ScHf2N3 [P-3m1] by DFT-PBEsol → formation energy from the elements -2.00 eV atom⁻¹
ordered BaSn$_{0.25}$Ge$_{0.75}$O$_{3}$ [No. 1] by DFT-PBEsol → formation energy from the elements -2.29 eV atom⁻¹
α-AlF$_{3}$ by r²SCAN+D3(BJ)-ATM → formation energy from the elements -3.88 eV atom⁻¹ [lab value: formation enthalpy = -1510 kJ/mol (298 K)]
ZnGa3Ge4 [Imm2] by DFT-r2SCAN (remark: doubtful: it includes the strain energy of another functional's geometry) → formation energy from the elements 0.31 eV atom⁻¹
Ba$_{2}$N$_{2}$Br [No. 15] by DFT-PBEsol → formation energy from the elements -1.29 eV atom⁻¹
CsHf$_{2}$N$_{3}$ [No. 164] by PET-OMAD-S (machine-learned potential) → formation energy from the elements -1.45 eV atom⁻¹
CaLiIn$_{5}$ [No. 123] by MS1 (remark: doubtful: it includes the strain energy of another functional's geometry) → formation energy from the elements -0.30 eV atom⁻¹
HfTi$_{2}$IrAu$_{2}$Al$_{3}$ [No. 38] by DFT-HSE06 → formation energy from the elements -0.73 eV atom⁻¹
SrCuIn$_{2}$Ge [No. 107] by DFT-PBEsol → formation energy from the elements -0.37 eV atom⁻¹
Nb3Pd [Pm-3n] by DFT (LDA) → formation energy from the elements -0.17 eV atom⁻¹
Ba$_{3}$Mg$_{3}$AsP$_{2}$H$_{3}$ [No. 146] by DFT-r2SCAN → formation energy from the elements -0.98 eV atom⁻¹
Pd$_{5}$InSb [No. 123] by DFT-r2SCAN → formation energy from the elements -0.52 eV atom⁻¹
TaZrC2 [Pmmn] by DFT-PBEsol → formation energy from the elements -0.84 eV atom⁻¹
SrBiAgSe$_{3}$ [No. 63] by DFT-PBEsol → formation energy from the elements -0.85 eV atom⁻¹
Ti$_{2}$TaAlC$_{2}$ [No. 186] by rev-vdW-DF2 → formation energy from the elements -0.80 eV atom⁻¹
ScHfRhZn [P4mm] by DFT-r2SCAN → formation energy from the elements -0.65 eV atom⁻¹
Hg$_{7}$Se$_{6}$Te [No. 160] by DFT (LDA) (remark: doubtful: it includes the strain energy of another functional's geometry) → formation energy from the elements -0.17 eV atom⁻¹
RuCuAl$_{2}$ [No. 160] by DFT-HSE06 → formation energy from the elements -0.36 eV atom⁻¹
FeB-type HfSi by AM05 → formation energy from the elements -0.93 eV atom⁻¹ [lab value: formation enthalpy = -34 kcal/mol (298 K, listed as formation energy)]
La2ZnO4 [I4/mmm] by DFT-HSE06 → formation energy from the elements -2.87 eV atom⁻¹
CaMgZn2In [I-4m2] by DFT-HSE06 → formation energy from the elements -0.25 eV atom⁻¹
Ti4S5O [C2] by DFT-PBEsol → formation energy from the elements -1.65 eV atom⁻¹
MgAg$_{4}$Zn$_{2}$Ga [No. 123] by DFT-HSE06 (remark: doubtful: it relaxed to a cell whose proportions differ from the given one's by over 8%) → formation energy from the elements -0.09 eV atom⁻¹
AlInGa4P4Sb2 [C2, #5] by DFT-HSE06 → formation energy from the elements -0.35 eV atom⁻¹
HfVInN [No. 164] by MACE-MPA-0 (machine-learned potential) → formation energy from the elements -0.79 eV atom⁻¹
B$_{2}$Ga$_{2}$Al$_{3}$Sb$_{7}$ [No. 160] by DFT-PBEsol → formation energy from the elements 0.17 eV atom⁻¹
GaGeBi [No. 166] by r²SCAN+SOC → formation energy from the elements 0.12 eV atom⁻¹
ordered GaP$_{0.8}$As$_{0.2}$ [No. 160] by DFT-PBEsol → formation energy from the elements -0.38 eV atom⁻¹
Ca$_{2}$MgN$_{6}$C$_{6}$O$_{6}$ [No. 148] by MACE-MPA-0 (machine-learned potential) → formation energy from the elements -1.30 eV atom⁻¹
Li$_{2}$SrO$_{2}$ [No. 164] by DFT-r2SCAN → formation energy from the elements -2.36 eV atom⁻¹
Cs$_{2}$TiCl$_{6}$ [No. 225] by mBEEF → formation energy from the elements -2.14 eV atom⁻¹ [lab value: formation enthalpy = -1797 kJ/mol]
HfNbTi$_{2}$N$_{4}$ [No. 139] by N12 → formation energy from the elements -1.48 eV atom⁻¹